Computed values

HSE06 hybrid DFT run on Cd5S2Se3 (I-4m2) finished: calculated band gap = 1.71 eV
HSE06 hybrid DFT run on Rb5Na3S4 (Pm) finished: calculated band gap = 2.74 eV